DFT results

InGa3P4 [Amm2], on the lattice of InGa3As4 / r²SCAN0 / computed smallest direct gap: 2.179 eV
MnZnSe2 [P-4m2, #115] / LDA (remark: not the ground state; without LO-TO splitting) / highest optical phonon frequency at Γ: 247 cm^-1
MgBeZnSe3 [P3m1], +2.4% shear strain between [1-100] and [0001] / HSE06 / computed VBM–CBM gap: 3.2 eV
Tl2CdZnF6 [Fm-3m, #225] / HSE06 / lowest zone-center optical phonon frequency (negative if imaginary): 41.31 cm^-1
MgZnO2 [P-3m1, #164] / DD-r²SCANH / computed VBM–CBM gap: 4.8 eV; vs experimental value: Mg0.5Zn0.5O (alloy): band gap = 4.5 eV (film)
Bi2CrAlO6 [R3, #146] / AM05 / computed VBM–CBM gap: 1.1 eV
Hf2H4Se3S [Cm, #8] / r²SCAN+D3(BJ)-ATM / volume per atom: 21 A^3/atom
β-germanium nitride [P63/m, #176], ε_biax = -3% in the (10-10) plane / LDA / computed VBM–CBM gap: 2.4 eV
AgAu2TeSe3Cl [Cm] / LDA / volume per atom: 24 A^3/atom
SnSiGe2 [R3m], +3% biaxial strain in the (0001) plane / GAM / volume per atom: 28 A^3/atom
ScHfP2 [P4/mmm, #123] / BEEF-vdW / lowest zone-center optical phonon frequency (negative if imaginary): 117.6 cm^-1
In3Al4P4Bi3 [R3m, #160] / r2SCAN / enthalpy of formation: -0.2 eV/atom
alpha-lead(II) oxide [P4/nmm, #129] / LDA / lowest zone-center optical phonon frequency (negative if imaginary): 91.03 cm^-1
GeSi7 [Cm, #8], -2.4% biaxial strain in (001), no Poisson relaxation / PET-OMAD-S (machine-learned potential) / lowest zone-center optical phonon frequency (negative if imaginary): 72.22 cm^-1
Co10TiAl [Imm2, #44] / PET-OMat-S (machine-learned potential) / enthalpy of formation: -0.1 eV/atom
Rb2LaYO4 [P2/m, #10] / LDA / transverse sound velocity vt of the polycrystalline aggregate: 2.882 km/s / Debye characteristic temperature from elastic data: 369.0 K
BaPbNb2N2O4 [I4mm, #107] / LAK (remark: doubtful: it includes the strain energy of another functional's geometry) / enthalpy of formation: -2.2 eV/atom
ZrMoS3Te [P3m1, #156] / PBEsol (remark: doubtful: it includes the strain energy of another functional's geometry) / enthalpy of formation: -0.9 eV/atom
RbTlAu2I4 [I222, #23] / rev-vdW-DF2 / compression modulus: 12 GPa
Ta4C [I41/amd, #141] / HSE03+SOC / electronic DOS in a window of about ±0.2 eV centered on the Fermi energy: 0.383 states/eV per atom
HfCuGa2 [P4/mmm, #123] / PBEsol / (ρλ)_avg over directions: 13.91 10⁻¹⁶ Ω m² / in-plane ρλ product: 16.03 10⁻¹⁶ Ω m² / c-axis resistivity scaling figure of merit (ρ0λ): 11.01 10⁻¹⁶ Ω m² / Poisson's ratio (Voigt–Reuss–Hill average): 0.262 / polycrystalline longitudinal elastic wave velocity vl: 4.696 km/s / transverse sound velocity vt of the polycrystalline aggregate: 2.666 km/s
CaMnRhP2 [I-4m2, #119], +1% [100] uniaxial strain / PBEsol / lowest zone-center optical phonon frequency (negative if imaginary): 179.2 cm^-1
BaAuIn3 [I4mm] / AM05 / electronic DOS in a window of about ±0.2 eV centered on the Fermi energy: 0.386 states/eV per atom
Ag2ScInS4 [I-4, #82] / PBEsol / volume per atom: 24 A^3/atom